Calculated properties

According to r2SCAN+rVV10, PbHgSe2 (Cm, no. 8) has an average distance from the Hg site to its 3 nearest neighbors of 2.626 Å.
At the GW (G₀W₀@PBE) level, BaTiO3 (Amm2, no. 38) (under uniaxial strain of +3% in the [010] direction) shows a calculated band gap E_g of 4.00 eV. Experimentally, BaTiO3 (perovskite) has a band gap of 3.2 eV (approximate, undoped).